At the BEEF-vdW level, the BaSbAsO$_{6}$ (11$\bar{2}$0) surface [P312] (10.3 Å slab) shows an E$_{vac}$ − E$_{VBM}$ of 7.2 eV.